Calculated properties

Ga3MgBa2 (space group Cm, #8)
functional: r²SCAN
plasma frequency: 2.83 eV
Fermi-surface rms average of v_F: 3.96 ×10⁵ m/s
ρλ: 25.5 ×10⁻¹⁶ Ω m²
plasma frequency along the direction where it is lowest: 2.69 eV
maximum Drude plasma frequency: 3.00 eV
ρλ along the most favorable axis: 22.7 ×10⁻¹⁶ Ω m²

PtRuNiV (space group Pmmm, #47)
functional: r²SCAN
plasma frequency: 4.75 eV
Fermi-surface rms average of v_F: 4.36 ×10⁵ m/s
ρλ: 10.4 ×10⁻¹⁶ Ω m²
plasma frequency along the direction where it is lowest: 4.56 eV
maximum Drude plasma frequency: 5.01 eV
ρλ along the most favorable axis: 9.97 ×10⁻¹⁶ Ω m²

Ga4Cu3IrSr2 (space group P-4m2, #115)
functional: r²SCAN
plasma frequency: 4.62 eV
Fermi-surface rms average of v_F: 5.51 ×10⁵ m/s
ρλ: 14.0 ×10⁻¹⁶ Ω m²
plasma frequency along the direction where it is lowest: 2.98 eV
maximum Drude plasma frequency: 5.25 eV
ρλ along the most favorable axis: 10.8 ×10⁻¹⁶ Ω m²

Ga6Pd4Y (space group P-6m2, #187)
functional: r²SCAN
plasma frequency: 5.12 eV
Fermi-surface rms average of v_F: 6.84 ×10⁵ m/s
ρλ: 14.2 ×10⁻¹⁶ Ω m²
plasma frequency along the direction where it is lowest: 4.44 eV
maximum Drude plasma frequency: 6.25 eV
ρλ along the most favorable axis: 9.84 ×10⁻¹⁶ Ω m²

RuIrTe6 (space group P-1)
functional: r2SCAN+rVV10
plasma frequency: 2.69 eV
Fermi-surface rms average of v_F: 3.96 ×10⁵ m/s
ρλ: 28.5 ×10⁻¹⁶ Ω m²
plasma frequency along the direction where it is lowest: 2.30 eV
maximum Drude plasma frequency: 3.00 eV
ρλ along the most favorable axis: 23.5 ×10⁻¹⁶ Ω m²

SnAu2Sb (space group Pmmm, #47)
functional: r²SCAN
plasma frequency: 9.31 eV
Fermi-surface rms average of v_F: 13.3 ×10⁵ m/s
ρλ: 7.85 ×10⁻¹⁶ Ω m²
plasma frequency along the direction where it is lowest: 9.01 eV
maximum Drude plasma frequency: 9.53 eV
ρλ along the most favorable axis: 7.48 ×10⁻¹⁶ Ω m²

Zr2Sc6N (space group C2/c, #15)
functional: r²SCAN
plasma frequency: 1.22 eV
Fermi-surface rms average of v_F: 1.34 ×10⁵ m/s
ρλ: 49.8 ×10⁻¹⁶ Ω m²
plasma frequency along the direction where it is lowest: 0.90 eV
maximum Drude plasma frequency: 1.37 eV
ρλ along the most favorable axis: 40.8 ×10⁻¹⁶ Ω m²

Cu2CoLa8 (space group C2/m, #12)
functional: r²SCAN
plasma frequency: 2.15 eV
Fermi-surface rms average of v_F: 2.38 ×10⁵ m/s
ρλ: 27.4 ×10⁻¹⁶ Ω m²
plasma frequency along the direction where it is lowest: 1.89 eV
maximum Drude plasma frequency: 2.43 eV
ρλ along the most favorable axis: 22.7 ×10⁻¹⁶ Ω m²